Computed values

- TaMoS3Te [P3m1], -1% biaxial strain in the (0001) plane: rVV10 (remark: without LO-TO splitting) highest-frequency Γ mode without LO–TO splitting 420 1/cm